At the HSE12s+SOC level, rhombohedral yttrium indium sulfide Y<sub>2</sub>In<sub>2</sub>S (R-3m, #166) (+2% biaxial strain parallel to (0001)) shows an average volume per atom of 27 Å^3/atom.

According to LDA, trigonal Al<sub>3</sub>Ga<sub>3</sub>As<sub>2</sub>Sb<sub>4</sub> (P3m1, #156) has an average volume per atom of 26 Å^3/atom.